First-principles data

Calculations on stannite Ag2CdGeSe4 in I-42m with HSE06 with spin-orbit coupling yield an excess of the least direct gap over the band gap by HSE06 with spin-orbit coupling of 0.00 eV and a narrowing of HSE06's band gap by spin-orbit coupling of 0.09 eV.
With r²SCAN, we obtain for the (105) face of La$_2$ZnO$_4$ in #139 a surface energy of 0.85 J/m².